DFT results

| Compound | Space group | System | expt. | Functional | γ_surf [J/m2] |
|---|---|---|---|---|---|
| hexagonal TcOsB4 (10-10) | P-6m2 | - | - | DFT (r2SCAN) | 2.91 |
| cubic Mn3Co2Si (311) | Fd-3m | - | - | DFT (r2SCAN) | 2.23 |
| TiCrAs | P-62m | (11-21) surface, no spin | - | DFT (PBEsol) | 2.03 |
| trigonal LiSr6Ca4Cr6O26 (01-12) | P-3 | - | - | DFT (r2SCAN) | 0.67 |
| MgAl2O4 | I-4 | (110) surface | MgAl2O4 (spinel, Fd-3m): mean surface energy 1.8 J/m² (surface enthalpy, average over faces, derived indirectly, oxide melt solution calorimetry) | DFT (r2SCAN) | 1.36 |
| hexagonal Nb9PdAs7 (10-10) | P-6 | - | - | DFT (r2SCAN) | 1.71 |
| monoclinic SrTa2H6 (11-2) | Cc | - | - | DFT (r2SCAN) | 1.05 |
| γ-NaAlO2 (101) | - | - | - | r2SCAN+rVV10 | 1.49 |
| ZrRuSe | F-43m | (110) surface | - | DFT (r2SCAN) | 1.34 |
| monoclinic NaNi4O8 (30-1) | C2/m | - | - | DFT (r2SCAN) | 0.88 |
| cubic Sr3Ti4Si16N28 (110) | P-43m | - | - | DFT (r2SCAN) | 1.80 |
| tetragonal Li3Be2As2Cl (001) | I4/mmm | - | - | DFT (r2SCAN) | 0.22 |